{"formula": "Ca2Pd2Ge", "sg": "Fdd2, orthorhombic", "xc": "r2SCAN", "formation energy per atom [eV/atom]": -0.82}
{"formula": "C9N3Cl3", "sg": "C2", "xc": "r2SCAN+D4", "density [g/cc]": 1.53, "ΔE vs. competing phases [meV atom⁻¹]": 342}
{"formula": "cubic CsSnCl3", "sg": "Pm-3m", "xc": "PBE", "total magnetic moment per atom [Bohr magnetons per atom]": 0.00}
{"formula": "Sr2Ca2Mn3O9", "sg": "Imm2, orthorhombic", "xc": "PBE+U", "largest site-resolved magnetic moment [Bohr magnetons]": 4.11, "μ0M [T]": 0.00, "E(lowest non-FM order) − E(FM) [meV per magnetic atom]": -67}
{"formula": "SrMoTeO6", "sg": "P-421m, tetragonal", "xc": "r2SCAN", "density [g/cc]": 4.87, "ΔE vs. competing phases [meV atom⁻¹]": 103, "E_coh per atom [eV/atom]": 5.07}
{"formula": "AcNbO4", "sg": "I41/a, tetragonal", "xc": "r2SCAN+rVV10", "formation energy per atom [eV/atom]": -3.46}
{"formula": "RbK5S3", "sg": "Imm2, orthorhombic", "xc": "r2SCAN", "total magnetic moment per atom [Bohr magnetons per atom]": 0.00}
{"formula": "ZrCrB4", "sg": "Cmmm, orthorhombic", "case": "non-spin-polarized", "xc": "PBE", "G [GPa]": 207, "Young's modulus [GPa]": 488}